compound & space group & system & method & remark & result \\
\hline
Be/Ge co-doped rocksalt GaN with 8.33% Be and 8.33% Ge on the cation sites & - & zero stress, one Ga40Be4Ge4N48 special quasirandom structure (SQS) & r2SCAN meta-GGA & the same calculation in r2SCAN+rVV10 missed its lab check & energy relative to the wurtzite phase 921.1 meV per formula unit \\
the reaction Al(hfac)(CH3)2* → Al(hfac)(CH3)* + CH3* on Al/Cu-terminated θ-CuAl2(101) & - & hfac: hexafluoroacetylacetonate & harmonic transition-state theory on optB88-vdW//rev-vdW-DF2 & the same calculation in rev-vdW-DF2 missed its lab check on barriers; the barrier may be far too high, as the top wasn't joined to the reactant; no saddle, as the path falls straight to the products & log10 of the forward rate constant in s⁻¹ (200 °C) 2.2; log10 of the forward rate constant in s⁻¹ (300 °C) 3.9; log10 of the forward rate constant in s⁻¹ (400 °C) 5.2; log10 of the backward rate constant in s⁻¹ (300 °C, per site at unit coverages) 0.0; log10 of the reaction probability per collision from the gas (300 °C) 0.0 \\
the gas-phase oxidative addition Pt(CH3)2(CO) + HBr → PtH(CH3)2Br(CO) & - & - & ωB97X-D3(BJ) & - & transition-state entropy at 298 K and 1 bar (relative to the separated reactants, singlet path) -148.1 J/(mol K); zero-point contribution to the transition-state enthalpy (relative to the separated reactants, singlet path) 4.5 kJ/mol \\
otherwise H-covered Si(110) & - & reaction BCl3(g) → BCl2* + Cl* (dissociative adsorption) at two top atoms that face each other across a trough (bare Si and bare Si), 1.25 nm² cell & rev-vdW-DF2//r2SCAN+rVV10 & not checked against measurements & reaction energy (from the separated reactants to the product) -2.31 eV \\
formation of Hhfac* and HCOO* from hfac* and HCOOH* on Rh(100) & - & Hhfac: hexafluoroacetylacetone (enol), hfac: hexafluoroacetylacetonate & harmonic transition-state theory on rev-vdW-DF2 & this method missed its lab check on barriers & log10 of the backward rate constant in s⁻¹ (300 °C, per site at unit coverages) 8.4 \\
a-Ga-Zn-O (cation ratio Ga:Zn = 1:1) & - & O atom (bonded to 1 Ga and 3 Zn; 3.50 Å from the defect) at interstitial H (charge -1; as a hydroxyl; nearest metals Zn at 2.3 Å, Zn at 2.5 Å, Zn at 2.6 Å, Zn at 2.6 Å and Ga at 2.8 Å) & LAK on r2SCAN geometries & such values missed their lab check; a learned potential made the glass; metals trap two of the electrons & quadrupole coupling C_Q of ¹⁷O 1.04 MHz \\
SiO2 & P42/mnm & rutile-type structure, in tension along [001], other stresses relaxed & r2SCAN meta-GGA & past the first instability in r2SCAN & volume change (at 17.5% tensile strain) 8.2 %; volume change (at 20% tensile strain) 9.6 %; volume change (at 22.5% tensile strain) 11.1 %; volume change (at 25% tensile strain) 12.7 %; volume change (at 27.5% tensile strain) 14.3 %; volume change (at 30% tensile strain) 16.1 % \\
amorphous SiO2 (OH/Si = 1/6, modeled as Si36O75H6) & - & reaction Si-O + CH3OH → Si-OCH3 + H-O of one molecule with one Si-O bond, a single typical 1.61 Å bond between the attacked Si (bound to 4 O) and the leaving O (bound to 2 Si, bond angle 156°) & r2SCAN on r2SCAN+rVV10 geometries & the same calculation in r2SCAN+rVV10 missed its lab check on reaction energies; the glass is a bond-switching model & reaction energy (from the free gas and the empty glass, negative if favourable) 1.03 eV \\
a 6-atom Ir cluster on fluorinated α-Al2O3(0001), with 15.3 bridging F per nm² & - & lowest form found, unreacted with the surface & rev-vdW-DF2 & the same calculation in r2SCAN+rVV10 missed its lab check & binding energy per atom against isolated adatoms (positive if bound) 4.17 eV; energy to detach one atom as an isolated adatom 5.84 eV; energy per atom relative to the bulk metal 3.37 eV; binding energy per atom against free atoms (positive if bound) 4.34 eV; energy to split into adsorbed clusters of 4 and 2 atoms 5.75 eV; energy to split into adsorbed clusters of 3 and 3 atoms 7.20 eV \\
hydroxylated m-ZrO2 (001) surface, bridging OH density 7.5 nm⁻², following replacement of 1.9 OH nm⁻² by F & - & simulation cell with a 1.07 nm² cross-section parallel to the surface & r2SCAN+rVV10 & from a provisional projection & mean ICOHP of the intact back bonds to O before the modification (surface Zr bonded to 1 F of the added atoms) -4.35 eV; mean ICOHP of the intact back bonds to O after the modification (surface Zr bonded to 1 F of the added atoms) -4.41 eV \\
4H-SiC & P63mc & B on Si's site next to Cl on C's site, 4H polytype, charge +1, spin 1/2, on the hexagonal site of C and the quasi-cubic site of Si, about C1 symmetry, nucleus: B with 3 C at 1.64 to 1.65 Å, part of the defect, 3.96 Å from the atom with the most spin & r2SCAN on HSE06 geometries & in a test radical the isotropic part was over 25% off the all-electron value & isotropic ¹¹B hyperfine coupling a 4.57 MHz; axial ¹¹B hyperfine coupling b (A∥ = a + 2b) 1.53 MHz \\
interface-adjacent H interstitial at the coherent Al0.25Ga0.75As/GaAs(001) heterointerface & - & 5.7 Å into the GaAs from interface 1, bonded to 1 As + 1 Ga at charge +1, bonded to 1 Ga at charge -1, Fermi level at the VBM of GaAs, against H2 molecules & r2SCAN meta-GGA & one site in one model; its depth differs with its charge; not checked against measurements & formation energy (charge -1) 2.17 eV \\